Computed values

Compound & Space group & Theory & Result \\
\hline
Pd$_2$Se$_3$ & No. 59 & r2SCAN+rVV10 & theoretical density 6.38 g/cm³; energy relative to competing phases 74 meV/atom; cohesive energy 3.67 eV/atom; density of states at the Fermi level 0.13 per eV per atom \\
ThMnPN & No. 129 & r2SCAN+rVV10 & theoretical density 7.76 g/cm³; cohesive energy 6.03 eV/atom \\